## Rb2CsScF6 (I4/m)
PBE0 results
theoretical band-gap energy: 8.8 eV

## Pb3SnTi2O9 (Cm), -0.5% uniaxial strain along [010]
r²SCAN+SOC results
remark: doubtful: the cell isn't fully relaxed
theoretical band-gap energy: 2.6 eV

## B2 CoGa (Pm-3m), +0.8% uniaxial strain along [111]
PBE results
theoretical band-gap energy: 0.0 eV

## GeSi₂O₆ (C2), +3% (001) biaxial strain, out-of-plane dimension fixed
PBEsol results
theoretical band-gap energy: 4.4 eV

## ordered ZnTe₀.₂₅S₀.₂₅Se₀.₅ (P3m1), +2% (0001) biaxial strain
r²SCAN+D3(BJ) results
theoretical band-gap energy: 0.9 eV

## ordered KLi₄Ta₀.₅Nb₀.₅O₅ (P1), +1.6% (010) biaxial strain
r²SCAN results
theoretical band-gap energy: 4.6 eV

## CuAlW₂O₈ (P2)
PBEsol results
theoretical band-gap energy: 0.8 eV

## HfZr₂NbSe₈ (Pmm2)
AM05 results
theoretical band-gap energy: 0.0 eV

## Na₃SrYSe₄ (P4̄3m), keeping the Na₃CaYSe₄ lattice
r²SCAN results
theoretical band-gap energy: 3.1 eV

## Ta₃WC₄ (R3̄m), -1% axial strain in the [0001] direction
rev-vdW-DF2 results
theoretical band-gap energy: 0.0 eV

## KMnH3 (Pm-3m)
PBE0 results
theoretical band-gap energy: 4.3 eV

## In₂GaAl₃N₆ (Cm), under uniaxial strain of +2.4% in the [100] direction, other dimensions fixed
PBE+D3(BJ) results
theoretical band-gap energy: 1.4 eV

## elemental bismuth (P4/nmm)
rSCAN results
theoretical band-gap energy: 0.0 eV
observed: Bi (phase not stated): band gap 0.8 eV (monolayer, planar honeycomb bonded to SiC(0001), topologically nontrivial gap)

## InCuH₂O₂ (C2), under 12 GPa pressure
PBEsol results
theoretical band-gap energy: 0.0 eV

## ordered Sc₀.₅Al₀.₅N (P3m1), +1.2% axial strain in the [112̄0] direction
r²SCAN results
theoretical band-gap energy: 3.6 eV

## LiAgPbN2 (P-4m2)
HSE06 results
theoretical band-gap energy: 0.0 eV

## Ti₂Nb₂CN₃ (Pmmm), +1% (100) biaxial strain
LDA results
theoretical band-gap energy: 0.0 eV

## MoReS₄ (Pmma), +3% axial strain in the [010] direction
PBE+D3(BJ) results
theoretical band-gap energy: 0.0 eV

## ordered W₀.₅Mo₀.₅Te₂ (P6̄m2)
LDA results
theoretical band-gap energy: 0.7 eV

## Sn₂SbTaO₆ (Pmm2)
PBE results
theoretical band-gap energy: 0.0 eV

## CaSnCl₄ (P4/nmm), under 1 GPa pressure
LDA results
theoretical band-gap energy: 2.6 eV

## Pb₃STe₂ (I4/mmm), -2.4% axial strain in the [001] direction
HSE06@PBE results
theoretical band-gap energy: 0.4 eV

## Ni3Cu3Sn2 (Pm), -3% uniaxial strain along [100], other dimensions held
PBE results
theoretical band-gap energy: 0.0 eV

## MgO (P4/mmm)
HSEsol results
theoretical band-gap energy: 3.2 eV
observed: MgO (Fm-3m): band gap 7.7 eV (direct, optical)

## GeSi3O8 (Cmmm)
GW (G0W0@PBE) results
theoretical band-gap energy: 6.6 eV

## ordered SnS₀.₅Te₀.₅ (Pm), +1.5% (010) biaxial strain
PBEsol results
theoretical band-gap energy: 0.0 eV

## ordered MoS₁.₅Te₀.₂₅Se₀.₂₅, 2D slab
PBEsol results
theoretical band-gap energy: 1.6 eV

## ordered W₀.₂₅Mo₀.₇₅Te₂ (Pmm2), +0.8% (010) biaxial strain
LDA results
theoretical band-gap energy: 0.7 eV

## δ-AuSn, -3% (112̄0) biaxial strain
WC results
theoretical band-gap energy: 0.0 eV
observed: unstrained AuSn (B8_1, P63/mmc): band gap 0 eV (a metal, no gap)

## Hf2Sn2S7Se (Cm)
LDA results
remark: doubtful: the gap is so narrow that the bands may be crossed or inverted
theoretical band-gap energy: 0.1 eV

## Si₆C₅Ge (P31m)
HSE06 results
theoretical band-gap energy: 2.3 eV

## Ge6STe5 (P1)
HSE06@PBE results
theoretical band-gap energy: 0.8 eV